When the gas-phase reaction CaH2 → CaH + H is calculated with PBE0-D3(BJ), the Ca-H distance to the leaving ligand in the reactant is 2.018 Å, the total Wiberg-Mayer bond order to the leaving ligand is 0.49, the relaxed force constant of the bond that breaks is 93 N/m, the Bader charge on the leaving ligand in the reactant is -0.77 e and the electronic dissociation energy to unrelaxed fragments is 243 kJ/mol.